{"compound": "intermetallic PdAu(100) surface", "space_group": "#51", "system": "slab thickness = 11.7 Å", "method": "r²SCAN+SOC", "remark": "doubtful: it includes the strain energy of another functional's geometry", "surface energy [J m⁻²]": 1.22}
{"compound": "BSi2P(110) surface", "space_group": "#122", "system": "slab thickness = 12.3 Å", "method": "DFT-r2SCAN", "surface energy [J m⁻²]": 1.90}